Computed values

| Crystal | Symmetry | Case | Method | Remark | Near-Fermi-level density of states (DOS, window half-width ≈ 0.4 eV) [states/eV per atom] |
|---|---|---|---|---|---|
| FeRbCl3 | No. 221 | -1.5% strain applied along the [001] axis | r2SCAN | doubtful: the average over energy may be far from the value at the Fermi level itself, and can even change the other way | 0.568 |